Computed values

third transition state in the aqueous cleavage of the Ge-O bond of Ge(OH)3-OGe(OH)3 (a cluster model of GeO2) by oxalic acid, 3 further explicit waters, etchant at 1 mol/L, associative path; at this point: Ge-O forms and H transfer / ωB97M-V/SMD//B3LYP-D4 / Ge-O Wiberg bond order (bond to the leaving group): 0.66 / intrinsic atomic orbital charge on the central Ge: 1.72 e / intrinsic atomic orbital charge on the leaving O: -0.94 e / Ge-O Wiberg bond order (forming bond): 0.17
fourth intermediate in the aqueous cleavage of the Ge-O bond of Ge(OH)F2-OGe(OH)3 (a cluster model of GeO2) by HF2⁻, 3 further explicit waters, etchant at 1 mol/L, associative path; at this point: adduct / ωB97M-V/SMD//B3LYP-D4 / Ge-O Wiberg bond order (bond to the leaving group): 0.55 / intrinsic atomic orbital charge on the central Ge: 1.82 e / intrinsic atomic orbital charge on the leaving O: -0.93 e
the second transition state in the aqueous cleavage of the Ge-O bond of GeH(SiH3)2-OH (a cluster model of SiGe) by F⁻, 3 further explicit waters, etchant at 1 mol/L, associative path; at this point: Ge-O breaks and 2 H transfers / ωB97M-V/SMD//B3LYP-D4 / Ge-O Wiberg bond order (bond to the leaving group): 0.15 / intrinsic atomic orbital charge on the central Ge: 0.53 e / intrinsic atomic orbital charge on the leaving O: -0.76 e
intermediate in the aqueous cleavage of the Ge-O bond of Ge(OH)3-OSiH3 (a cluster model of SiGe's oxide) by OH⁻, 1 further explicit water, etchant at 1 mol/L, associative path; at this point: adduct / ωB97M-V/SMD//B3LYP-D4 / Ge-O Wiberg bond order (bond to the leaving group): 0.49 / intrinsic atomic orbital charge on the central Ge: 1.71 e / intrinsic atomic orbital charge on the leaving O: -1.00 e